- Y$_6$Bi$_2$Sb$_3$Te in C2/m, no. 12, Mössbauer signal from 121Sb nuclei: r2SCAN+rVV10 average isomer shift relative to InSb 1.60 mm/s
- LiCeSb2 in P4/nmm, 121Sb Mössbauer spectrum: r2SCAN+rVV10 average isomer shift relative to InSb 0.20 mm/s
- KSb$_2$O$_4$(PO$_4$) in C2/c, no. 15, Mössbauer signal from 121Sb nuclei: r2SCAN average isomer shift relative to InSb 8.49 mm/s
- VSb3(PO4)6 in R3, 121Sb Mössbauer spectrum: r2SCAN average isomer shift relative to InSb 10.03 mm/s
- ScFeCo$_2$Sb$_2$ in Pmn2$_1$, no. 31, Mössbauer signal from 121Sb nuclei: r2SCAN average isomer shift relative to InSb 2.35 mm/s
- Ca$_3$Pd$_7$Sb$_4$ in C2/m, no. 12, Mössbauer signal from 121Sb nuclei: r2SCAN average isomer shift relative to InSb 1.46 mm/s
- Na$_2$AuSb$_2$ in C2/m, no. 12, Mössbauer signal from 121Sb nuclei: r2SCAN+rVV10 average isomer shift relative to InSb -0.38 mm/s
- Ba$_3$Rh$_4$Sb$_4$ in Immm, no. 71, Mössbauer signal from 121Sb nuclei: r2SCAN+rVV10 average isomer shift relative to InSb 1.20 mm/s
- CdAl$_4$Sb$_4$S in R3m, no. 160, Mössbauer signal from 121Sb nuclei: r2SCAN+rVV10 average isomer shift relative to InSb 1.49 mm/s
- BaAuSb$_2$ in Cmcm, no. 63, Mössbauer signal from 121Sb nuclei: r2SCAN+rVV10 average isomer shift relative to InSb -1.08 mm/s
- La$_2$PdPt$_4$Sb$_3$ in P$\bar{4}$m2, no. 115, Mössbauer signal from 121Sb nuclei: r2SCAN average isomer shift relative to InSb 2.04 mm/s
- Ba$_5$Sn$_2$Sb$_6$ in Pbam, no. 55, Mössbauer signal from 121Sb nuclei: r2SCAN+rVV10 average isomer shift relative to InSb 0.10 mm/s
- Sr$_2$Ni$_4$Sb$_3$As in P$\bar{4}$m2, no. 115, Mössbauer signal from 121Sb nuclei: r2SCAN average isomer shift relative to InSb 1.34 mm/s
- Na$_2$CaMgSb$_2$ in Pmc2$_1$, no. 26, Mössbauer signal from 121Sb nuclei: r2SCAN+rVV10 average isomer shift relative to InSb 1.42 mm/s
- GeSb$_4$Se$_4$ in P$\bar{3}$m1, no. 164, Mössbauer signal from 121Sb nuclei: r2SCAN+rVV10 average isomer shift relative to InSb -4.91 mm/s
- Mn$_3$Cr$_3$Sb$_2$O$_{16}$ in Cm, no. 8, Mössbauer signal from 121Sb nuclei: r2SCAN average isomer shift relative to InSb 7.38 mm/s
- MgZrSb$_2$ in Imm2, no. 44, Mössbauer signal from 121Sb nuclei: r2SCAN+rVV10 average isomer shift relative to InSb 0.90 mm/s
- Sc$_2$Ni$_2$BiSb in Pm, no. 6, Mössbauer signal from 121Sb nuclei: r2SCAN average isomer shift relative to InSb 2.52 mm/s
- IrPt$_3$Sb$_8$ in R$\bar{3}$, no. 148, Mössbauer signal from 121Sb nuclei: r2SCAN average isomer shift relative to InSb -0.23 mm/s
- Na3Sb3O6(AsO4)2 in P21/c, 121Sb Mössbauer spectrum: r2SCAN average isomer shift relative to InSb 8.67 mm/s
- Ba$_2$NiSb$_2$ in C2/m, no. 12, Mössbauer signal from 121Sb nuclei: r2SCAN+rVV10 average isomer shift relative to InSb 0.90 mm/s
- Ni$_{12}$SnSb$_3$ in P4/mmm, no. 123, Mössbauer signal from 121Sb nuclei: r2SCAN average isomer shift relative to InSb 3.04 mm/s
- Fe$_3$PtSb$_8$ in P2/m, no. 10, Mössbauer signal from 121Sb nuclei: r2SCAN average isomer shift relative to InSb -0.42 mm/s
- Sr$_2$Pt$_4$SnSb$_3$ in P$\bar{4}$m2, no. 115, Mössbauer signal from 121Sb nuclei: r2SCAN average isomer shift relative to InSb 1.19 mm/s